Computed values

At the r²SCAN level, Pt on Zn's site in wurtzite ZnO [P63mc] (net spin 0 μB at charge 0 and 1 μB at charge -1, in a metastable form at charge 0) (remark: one charge would lose its carrier to a band; such barriers missed their lab check, and real ones can be far lower) shows a classical electron capture barrier at charge 0 from the configuration coordinate diagram of 0.18 eV and a classical h⁺ capture barrier (CCD curve crossing, q_initial = -1) of 0.23 eV.
According to HSE06, a nearest-neighbor N_O–Ta_Hf pair in m-hafnium(IV) oxide (O sublattice position coordinated by 3 Hf atoms, mean separation 2.08 Å, total spin magnetization 0 μB (charge state +2), 1 μB (charge state +1)) (remark: one charge is never the lowest (negative U); a lower electronic state was found; the carrier changes its orbital on the way; one vibration describes it poorly; the host also self-traps holes; such barriers missed their lab check, and real ones can be far lower) has a classical h⁺ capture barrier (CCD curve crossing, q_initial = +1) of 0.36 eV and a Marcus-theory energy barrier to hole capture, initial charge +1 of 0.18 eV.
At the HISS level, Fe on Hf's site in HfZrO4 [Pc] (net spin 4 μB at charge +2 and 5 μB at charge +1, in a metastable form at charge +2) (remark: the same atoms are lower as another defect; may be a broken-symmetry spin state; the spin is unsure; the host also self-traps holes; such barriers missed their lab check, and real ones can be far lower) shows a classical h⁺ capture barrier (CCD curve crossing, q_initial = +1) of 0.04 eV and a Marcus-theory energy barrier to hole capture, initial charge +1 of 0.04 eV.
At the r²SCAN level, a nearest-neighbor Ga_Si–H_i pair in 4H-carborundum (at a cubic (k) Si lattice site, total spin moment 1 μB in the -1 charge state and 0 μB in the -2 charge state) (remark: one charge is never the lowest (negative U); the pair isn't bound at some charges; from an extrapolated curve; such barriers missed their lab check, and real ones can be far lower) shows a classical h⁺ capture barrier (CCD curve crossing, q_initial = -2) of 0.28 eV.
At the DD-r²SCAN level, the N_O defect in anatase (titanium(IV) oxide) (total magnetization (μB): 2 for q = +3, 1 for q = +2, metastable minimum for q = +2) (remark: one charge is never the lowest (negative U); one vibration describes it poorly; from an extrapolated curve; such barriers missed their lab check, and real ones can be far lower) shows a classical electron capture barrier at charge +3 from the configuration coordinate diagram of 0.01 eV.
According to r²SCAN, a nearest-neighbor Ga_Al–V_Al pair in aluminium nitride (AlN) (overall spin moment 3 μB when the defect charge is 0, 2 μB when it is -1) (remark: such barriers missed their lab check, and real ones can be far lower) has a classical h⁺ capture barrier (CCD curve crossing, q_initial = -1) of 0.55 eV and a Marcus-theory energy barrier to hole capture, initial charge -1 of 0.51 eV.
At the r²SCAN level, B on Mg's site in MgO [Fm-3m] (net spin 0 μB at charge +1 and 1 μB at charge 0) (remark: such barriers missed their lab check, and real ones can be far lower) shows a classical h⁺ capture barrier (CCD curve crossing, q_initial = 0) of 1.40 eV.
At the HSE06 level, a nearest-neighbor C_O–V_O pair in alpha-aluminum(III) oxide [R-3c] (overall spin moment 0 μB when the defect charge is 0, 1 μB when it is -1) (remark: a lower electronic state was found; such barriers missed their lab check, and real ones can be far lower) shows a classical electron capture barrier at charge 0 from the configuration coordinate diagram of 0.53 eV, a Marcus barrier height for electron trapping at the defect with charge 0 of 0.54 eV and a Marcus-theory energy barrier to hole capture, initial charge -1 of 2.28 eV.